DFT results

orthorhombic Hf0.5Zr0.5O2 capacitor with W(001) electrodes, W atom (bonded to 1 H at 1.81 Å and 8 W at 2.64 to 3.33 Å; bonded to the added H; in the electrode's outer plane that the polarization points away from) at interstitial H (1.5 Å into the orthorhombic Hf0.5Zr0.5O2 from the electrode's outer plane that the polarization points away from) in a stack | PBEsol ΔSCF on r2SCAN geometries (remark: atoms' shifts narrowly missed their lab check; one small model of the interface) | Fermi-level-referenced W 4f7/2 binding energy (calibrated with one measured line) 30.78 eV | W 4f core-level shift relative to the mean binding energy inside the defect-free electrode -0.25 eV | tungsten 4f chemical shift excluding final-state screening, referred to the average photoemission line inside the electrode when the defect is not present -0.10 eV | total minus initial-state W 4f core-level shift, both measured from the mean line inside the electrode in the defect-free model -0.15 eV